Computed values

According to HSE06, TiWCoPt (No. 47) has a density of states within about 0.4 eV of the Fermi level of 0.630 states/eV per atom.
At the r²SCAN+rVV10 level, a Pb$_{\mathrm{Ag}}$ center in Mg$_{8}$LaAg$_{4}$ (No. 139) (6.25% Pb-doped) shows a density of states within about 0.4 eV of the Fermi level of 0.477 states/eV per atom.